Formula & Symmetry & System & Theory & Film thickness (nucleus to nucleus) [Å] & Minimum atomic pair distance r$_{min}$ [Å] \\
\hline
delta-TiH$_2$ & Fm$\bar{3}$m & (110) face, 6.2 Å film & GGA-PBEsol & 4.871 & 1.778 \\